With DFT-r2SCAN, we obtain for Ir(i) in hexagonal Al3 Ir1 (space group No. 194) (remark: not checked against measurements; a lower path may exist; may depend on the cell's size; may not be converged with the cell's size; the crystal distorts easily, so it may depend on the cell; an unusually large prefactor, for which the harmonic approximation is untested) an attempt frequency ν* along the c axis (Vineyard) of 4900 THz. Calculations on the gas-phase reaction of CuI with NH3 giving the oxidative-addition product CuH(NH2)I with ωB97X-D3(BJ) yield a first reactant's Hirshfeld charge on copper of 0.36 e, a reacting N-H bond distance in reactant 2 of 1.01 Å, a Mayer's bond order for the reacting nitrogen-hydrogen bond in the second-listed reactant of 1.00 and a Hirshfeld charge of the nitrogen atom in the second reactant of -0.33 e.